r²SCAN+rVV10 predicts that the reaction HF(g) → F(surface) + 1/2 H2(g) on F/Si(111), coverage 1.3 F nm⁻², adsorbed on the clean 2×2 adatom/rest-atom reconstruction (1.53 nm^2 surface supercell) (remark: this method missed its lab check on metals) has a cumulative average reaction energy up to this coverage, starting from zero of -1.99 eV.